## O2 on (111)-oriented diamond with a single hydrogen atom bonded to every surface carbon, intact molecule, surface coverage 1.14 nm^-2
RPBE-D3//r2SCAN+rVV10 results
remark: not checked against measurements; the gap nearly closes, so it's sensitive to the cell and method
binding energy to the surface (negative if bound): -0.11 eV

## RhCl(CO)2_ad on the RhAl(110) facet terminated by both Al and Rh and already bearing CH3 at a surface density of 5.9 nm⁻², lateral cell area: 1.01 nm²
rev-vdW-DF2 results
remark: this method missed its lab check on clean surfaces; it may split as it lands
ΔE_ads (negative for stable adsorption): -2.62 eV

## IrCl(CO)3 on Cl/Ir(111) at an Cl precoverage of 6.8 atoms/nm², lateral cell area: 1.03 nm²
optB88-vdW//rev-vdW-DF2 results
remark: the same calculation in rev-vdW-DF2 missed its lab check on clean surfaces
ΔE_ads (negative for stable adsorption): -1.72 eV

## CH3OH on C6H6-precovered Mo(110) (1.7 C6H6/nm²), lateral cell area: 1.75 nm²
r2SCAN+rVV10//rev-vdW-DF2 results
remark: the same calculation in rev-vdW-DF2 missed its lab check on clean surfaces
ΔE_ads (negative for stable adsorption): -0.85 eV

## Ru(CO)4 adsorbed on Ru/Si-terminated CsCl-type RuSi(110) precovered with 5.1 Cl per nm², 0.97 nm² cell
optB88-vdW//rev-vdW-DF2 results
remark: the same calculation in rev-vdW-DF2 missed its lab check on clean surfaces; the layer rearranges into a higher form than its reference, and a lower one may exist
ΔE_ads (negative for stable adsorption): -3.20 eV

## HBr adsorbed on fluorinated anatase TiO2(001) with 4.7 terminal F per nm², intact molecule, surface coverage 0.78 nm^-2
RPBE-D3//r2SCAN+rVV10 results
remark: not checked against measurements; the real surface's reconstruction is left out
binding energy to the surface (negative if bound): -0.13 eV

## SiCl4 on Co/Si-terminated CoSi(100) at an initial Co adatom coverage of 20.5 × 10¹⁴ cm⁻², lateral cell area: 1.17 nm²
RPBE//rev-vdW-DF2 results
remark: the same calculation in rev-vdW-DF2 missed its lab check on clean surfaces
ΔE_ads (negative for stable adsorption): 0.45 eV
adsorption energy penalty vs. the clean surface (positive = weaker binding): 0.19 eV

## CH4 adsorbed on fluorinated α-Al2O3(0001), with 5.1 terminal F and 5.1 bridging F per nm², coverage 0.73 per nm², intact
ωB97M-V//r2SCAN+rVV10 results
remark: not checked against measurements
binding energy to the surface (negative if bound): -0.14 eV

## OH adsorbed on hydroxylated MgO(111), with 13.1 bridging OH per nm², intact molecule, surface coverage 1.09 nm^-2
rev-vdW-DF2//r2SCAN+rVV10 results
remark: not checked against measurements; the gap nearly closes, so it's sensitive to the cell and method
binding energy to the surface (negative if bound): -1.14 eV

## CH3F surface species on a NiAl(100) slab with aluminum termination
r2SCAN+rVV10//rev-vdW-DF2 results
remark: the same calculation in rev-vdW-DF2 missed its lab check
ΔE_ads (negative for stable adsorption): -0.52 eV
E_f [CH4(g)/HF(g)/H2(g) reference]: 0.68 eV

## Al(C2H5)2I adsorbed on Al/Cu-terminated θ-CuAl2(101)
optB88-vdW//rev-vdW-DF2 results
remark: the same calculation in rev-vdW-DF2 missed its lab check; a bond is so stretched that an adsorbate may be little more than its pieces
ΔE_ads (negative for stable adsorption): -1.73 eV
formation energy ΔE_f with respect to solid aluminum and gaseous CH4, HI and H2: -0.11 eV

## Al(CH3CH(CH2)CH3)F2 adsorbed on Al-terminated D023-ZrAl3(110)
rev-vdW-DF2 results
remark: this method missed its lab check
ΔE_ads (negative for stable adsorption): -2.16 eV
formation energy ΔE_f with respect to solid aluminum and gaseous CH4, HF and H2: -2.28 eV

## CH4 adsorbed on α-cristobalite SiO2(101) with 4.9 Cl per nm², intact molecule, surface coverage 0.61 nm^-2
rev-vdW-DF2//r2SCAN+rVV10 results
remark: not checked against measurements
binding energy to the surface (negative if bound): -0.12 eV

## Ni(CH2CHCH2)2 adsorbed on Si-terminated NiSi2(111) precovered with 5.2 I per nm², 1.15 nm² cell
RPBE//rev-vdW-DF2 results
remark: the same calculation in rev-vdW-DF2 missed its lab check on clean surfaces
ΔE_ads (negative for stable adsorption): 0.60 eV
adsorption energy penalty vs. the clean surface (positive = weaker binding): 2.12 eV

## H2O2/GaN(10-10) adsorption system with a bare substrate, intact molecule, surface coverage 1.01 nm^-2
r2SCAN+rVV10 results
remark: not checked against measurements; at best metastable, as a reacted form is lower in r2SCAN+rVV10
binding energy to the surface (negative if bound): -1.44 eV

## InMe3 adsorbed on Pt(111), with a quarter layer of O in fcc hollows (2×2), intact molecule, surface coverage 0.94 nm^-2
vdW-DF2 results
remark: not checked against measurements; at best metastable, as a reacted form is lower in r2SCAN+rVV10
binding energy to the surface (negative if bound): -0.69 eV

## H2/r-SnO2(110) (clean), intact molecule, surface coverage 0.78 nm^-2
HSE06-D3//r2SCAN+rVV10 results
remark: depends on the slab's thickness; at best metastable, as a reacted form is lower in r2SCAN+rVV10
binding energy to the surface (negative if bound): -0.24 eV

## RuCp2 adsorbed on Ge(110), with one H on each top Ge atom, intact molecule, surface coverage 0.74 nm^-2
ωB97M-V//r2SCAN+rVV10 results
remark: not checked against measurements
binding energy to the surface (negative if bound): -0.49 eV

## NMe3 adsorbed on bare monoclinic HfO2(-111), intact molecule, surface coverage 0.76 nm^-2
rev-vdW-DF2//r2SCAN+rVV10 results
binding energy to the surface (negative if bound): -1.29 eV

## HI on PF3-precovered Ru(0001) (2.9 PF3/nm²), lateral cell area: 1.02 nm²
RPBE//rev-vdW-DF2 results
remark: the same calculation in rev-vdW-DF2 missed its lab check on clean surfaces
ΔE_ads (negative for stable adsorption): -0.18 eV

## OH/β-Si3N4(10-10) adsorption system, bare surface, intact molecule, surface coverage 0.76 nm^-2
ωB97M-V//r2SCAN+rVV10 results
remark: not checked against measurements
binding energy to the surface (negative if bound): -5.01 eV

## CH3* on Rh(211) at an acac precoverage of 1.7 nm⁻², 1.78 nm² cell, acac: acetylacetonate
rev-vdW-DF2 results
remark: this method missed its lab check on clean surfaces
ΔE_ads (negative for stable adsorption): -2.42 eV

## H2 adsorbed on Si-terminated PtSi(011) (axes b < a < c) precovered with 6.3 Cl per nm², 1.58 nm² cell
optB88-vdW//rev-vdW-DF2 results
remark: the same calculation in rev-vdW-DF2 missed its lab check on clean surfaces
ΔE_ads (negative for stable adsorption): -0.07 eV

## Al(CH3CH(CH2)CH3)3 adsorbed on Al-terminated RuAl(100) precovered with 11.2 F per nm², lateral cell area: 1.61 nm²
optB88-vdW//rev-vdW-DF2 results
remark: the same calculation in rev-vdW-DF2 missed its lab check on clean surfaces; the surface itself rearranges; an adsorbed state may be short-lived; only a state on top of the layer, and a chemisorbed one may have been missed; the search may have missed a lower arrangement of the layer
ΔE_ads (negative for stable adsorption): -1.40 eV